DFT results

DFT-HSE06 run on corundum (alumina), Ta_i migration, path: the lowest for long-range travel along one line, charge +2 (remark: a rival form or path lies close; not checked against measurements) finished: activation volume for migration (positive when the barrier increases with pressure) = 1.9 Å3
DFT-PBEsol run on monoclinic ZrO2 [P21/c], Pt migration by the interstitial mechanism, path: the lowest for long-range travel along one line, charge +2 (remark: a rival form or path lies close; not checked against measurements) finished: activation volume for migration (positive when the barrier increases with pressure) = 5.3 Å3, strain derivative of the migration barrier for biaxial strain in the (001) plane (tensile positive) = -17 meV/%, strain sensitivity of the diffusion (migration) barrier, ∂E_m/∂ε, uniaxial stress along [100], tension positive = 110 meV/%
DFT-r2SCAN run on HfSiO4 [I41/amd], Ag migration by the interstitial mechanism, path: the lowest for long-range travel along one line, charge 0 (remark: a rival form or path lies close; not checked against measurements) finished: activation volume for migration (positive when the barrier increases with pressure) = -1.0 Å3
DFT-r2SCAN run on aluminum arsenide (AlAs), diffusion of Al-site Zn via Al vacancies, path: the lowest for long-range travel, charge -4 (remark: the pair may not be bound; a rival form or path lies close; not checked against measurements) finished: activation volume for migration (positive when the barrier increases with pressure) = -1.0 Å3, dE_m/dε for in-plane biaxial strain, (001) plane (ε > 0 in tension, min. over orientations) = -40 meV/%, strain derivative of the migration barrier for biaxial strain in the (001) plane (tensile positive), maximum over orientations = 93 meV/%, (∂E_m/∂ε)_min over orientations, uniaxial stress along [110], tension positive = -24 meV/%, maximum strain derivative of the migration barrier over orientations, uniaxial stress along [110] (tensile strain positive) = 57 meV/%
DFT-PBEsol run on hexagonal lanthanum oxide [P-3m1], Pd_i migration, path: the lowest for long-range travel within one plane, charge +2 (remark: a rival form or path lies close; not checked against measurements) finished: activation volume for migration (positive when the barrier increases with pressure) = 7.9 Å3, strain derivative of the migration barrier for biaxial strain in the (001) plane (tensile positive) = 65 meV/%, (∂E_m/∂ε)_min over orientations, uniaxial stress along [100], tension positive = -23 meV/%, maximum strain derivative of the migration barrier over orientations, uniaxial stress along [100] (tensile strain positive) = 43 meV/%
DFT-PBEsol run on cubic Y2O3 [Ia-3], La migration by the vacancy mechanism, path: the lowest for long-range travel, on Y's site, paired with a vacancy of Y, charge -3 (remark: a rival form or path lies close; not checked against measurements) finished: activation volume for migration (positive when the barrier increases with pressure) = -0.7 Å3, dE_m/dε for in-plane biaxial strain, (001) plane (ε > 0 in tension, min. over orientations) = -132 meV/%, strain derivative of the migration barrier for biaxial strain in the (001) plane (tensile positive), maximum over orientations = 138 meV/%, (∂E_m/∂ε)_min over orientations, uniaxial stress along [110], tension positive = -140 meV/%, maximum strain derivative of the migration barrier over orientations, uniaxial stress along [110] (tensile strain positive) = 88 meV/%
DFT-HSE06 run on cubic scandium oxide, diffusion of Sc-site Al via Sc vacancies, path: the lowest for long-range travel, charge -3 (remark: a rival form or path lies close; the pair may not be bound; not checked against measurements) finished: activation volume for migration (positive when the barrier increases with pressure) = 0.4 Å3, dE_m/dε for in-plane biaxial strain, (001) plane (ε > 0 in tension, min. over orientations) = -119 meV/%, strain derivative of the migration barrier for biaxial strain in the (001) plane (tensile positive), maximum over orientations = 120 meV/%, (∂E_m/∂ε)_min over orientations, uniaxial stress along [110], tension positive = -87 meV/%, maximum strain derivative of the migration barrier over orientations, uniaxial stress along [110] (tensile strain positive) = 81 meV/%
DFT-r2SCAN run on rhombohedral LaAlO3 [R-3c], Sb migration by the interstitial mechanism, path: the lowest for long-range travel, charge +3 (remark: rough, as the host's stress is far from linear; a rival form or path lies close; an unconfirmed saddle; not checked against measurements) finished: activation volume for migration (positive when the barrier increases with pressure) = 5.7 Å3, strain derivative of the migration barrier for biaxial strain in the (001) plane (tensile positive) = -110 meV/%, (∂E_m/∂ε)_min over orientations, uniaxial stress along [100], tension positive = -88 meV/%, maximum strain derivative of the migration barrier over orientations, uniaxial stress along [100] (tensile strain positive) = 38 meV/%
DFT-r2SCAN run on magnesium oxide (MgO), diffusion of O-site S via O vacancies, path: the lowest for long-range travel, charge 0 (remark: a rival form or path lies close; not checked against measurements) finished: activation volume for migration (positive when the barrier increases with pressure) = 8.3 Å3, dE_m/dε for in-plane biaxial strain, (001) plane (ε > 0 in tension, min. over orientations) = -202 meV/%, strain derivative of the migration barrier for biaxial strain in the (001) plane (tensile positive), maximum over orientations = -78 meV/%, (∂E_m/∂ε)_min over orientations, uniaxial stress along [110], tension positive = -212 meV/%, maximum strain derivative of the migration barrier over orientations, uniaxial stress along [110] (tensile strain positive) = 20 meV/%
DFT-r2SCAN run on cubic boron arsenide [F-43m], Ta_i migration, path: the lowest for long-range travel, charge 0 (remark: a rival form or path lies close; not checked against measurements) finished: activation volume for migration (positive when the barrier increases with pressure) = 8.0 Å3, dE_m/dε for in-plane biaxial strain, (001) plane (ε > 0 in tension, min. over orientations) = -141 meV/%, strain derivative of the migration barrier for biaxial strain in the (001) plane (tensile positive), maximum over orientations = -88 meV/%, (∂E_m/∂ε)_min over orientations, uniaxial stress along [110], tension positive = -194 meV/%, maximum strain derivative of the migration barrier over orientations, uniaxial stress along [110] (tensile strain positive) = 107 meV/%
DFT-PBEsol run on ZrSiO4 [I41/amd], Ge migration by the interstitial mechanism, path: the lowest for long-range travel along one line, charge +4 (remark: depends on the cell's size; a rival form or path lies close; not checked against measurements) finished: activation volume for migration (positive when the barrier increases with pressure) = -2.6 Å3, strain derivative of the migration barrier for biaxial strain in the (001) plane (tensile positive) = -1 meV/%, (∂E_m/∂ε)_min over orientations, uniaxial stress along [100], tension positive = -73 meV/%, maximum strain derivative of the migration barrier over orientations, uniaxial stress along [100] (tensile strain positive) = 72 meV/%
DFT-PBEsol run on cubic diamond (carbon), diffusion of C-site Bi via C vacancies, path: the lowest for long-range travel, charge -1 (remark: depends on the cell's size; the same calculation in r2SCAN missed its lab check) finished: activation volume for migration (positive when the barrier increases with pressure) = 5.9 Å3, dE_m/dε for in-plane biaxial strain, (001) plane (ε > 0 in tension, min. over orientations) = -493 meV/%, strain derivative of the migration barrier for biaxial strain in the (001) plane (tensile positive), maximum over orientations = 124 meV/%, (∂E_m/∂ε)_min over orientations, uniaxial stress along [110], tension positive = -244 meV/%, maximum strain derivative of the migration barrier over orientations, uniaxial stress along [110] (tensile strain positive) = 361 meV/%